First-principles data

RPBE + a Boltzmann size-effect model predicts that NbS [P6̄m2] (grain-boundary-free, perfectly rough surfaces (p = 0), orientationally averaged) (remark: not checked against measurements; its bulk resistivity comes from a calculation that missed its lab check) has an electrical resistivity at T = 295 K for a square cross-section interconnect line with 5 nm width of 38.0 micro-ohm cm, an electrical resistivity at T = 295 K for a square cross-section interconnect line with 10 nm width of 29.3 micro-ohm cm, an electrical resistivity at T = 295 K for a square cross-section interconnect line with 20 nm width of 25.2 micro-ohm cm and an electrical resistivity at T = 295 K for a square cross-section interconnect line with 50 nm width of 22.9 micro-ohm cm. rev-vdW-DF2//r2SCAN+rVV10 gives the reaction [C2H5S]* + Mo(CO)6 → [C2H5S]Mo(CO)5* + CO at a full inhibitor layer of ethanethiol (bound by EtSH + OH* → C2H5S* + H2O; 4.5 per nm²) on a-Al₂O₃ with an OH site density of 7.2 sites/nm² (lateral cell area: 1.11 nm²) (remark: not checked against measurements; one patch of a glass that a learned potential made; the slab has a lower form) an apparent barrier (transition state vs. separated reactants) of 0.85 eV, a barrier height measured from the adsorbed state of 1.22 eV, a reaction energy to the adsorbed products, relative to the separated reactants of 0.42 eV and a ΔE, separated reactants → separated products of 0.42 eV. PBE0-D3(BJ) predicts that the gas-phase reaction Si(iPr)(OMe)3 → Si(OMe)3 + iPr has a Si-C bond distance to the departing ligand in the reactant complex of 1.861 angstrom, a total Wiberg-Mayer bond index to the leaving ligand of 0.80, a relaxed stretching force constant of the bond being broken of 293 N/m, a QTAIM charge of the leaving ligand in the reactant of -0.69 e and an unrelaxed electronic dissociation energy of 408 kJ/mol. HSE06-D3(BJ)//r2SCAN+rVV10 gives the etch step (*NH)2(*O)SiF + HF(g) + NH3(g) → (*NH)(*O)SiF2 + *NH2 + NH3(g) (HF breaking the Si-N back bond, with NH3 as the proton's relay) on amorphous Si2N2O with 1.7 NH2, 3.4 OH and 3.4 NH per nm² (at the Si that starts bonded to F at 1.59, O at 1.64, N at 1.69 and N at 1.71 Å, whose 1.71 Å bond breaks, 1.18 nm² cell) (remark: not checked against measurements; its edge-sharing tetrahedra may be unusually reactive; one patch of a glass that a learned potential made; one site of one small amorphous model; the surface is metastable, as it has a lower form) an E(separated products) − E(separated reactants) of -1.17 eV, a ΔE_rxn from isolated reactants to adsorbed products (before desorption) of -1.56 eV and a desorption energy E_des of the volatile product of 0.39 eV.